With r²SCAN+rVV10, we obtain for Zr₃S₄Te₂ [P-3m1, trigonal] (P = 6 GPa) a relative volume change of -11.86 %.
With DFT-r2SCAN, we obtain for 2H-CuScO₂ (P = 7.5 GPa) a relative volume change of -4.689 %.
Calculations on MoN2 [P63/mmc] (at 5 GPa) with DFT-r2SCAN yield a relative volume change of -1.430 %.
With r²SCAN+D3(BJ), we obtain for CSe [Pnma] (at 1 GPa) a relative volume change of -12.66 %.